Simulation summary

initially bare Rh(100), after adsorbing 3.5 Cl per nm² (1.15 nm² cell) was studied in r2SCAN+rVV10 (remark: from a provisional projection; its electronic state is in doubt), where its baseline mean ICOHP per surviving Rh–Rh back bond, prior to modification, surface Rh that goes on to bond 1 added Cl equals -1.33 eV and its final-state average ICOHP of the unbroken back bonds to Rh of surface Rh atoms having 1 added Cl neighbors equals -1.26 eV.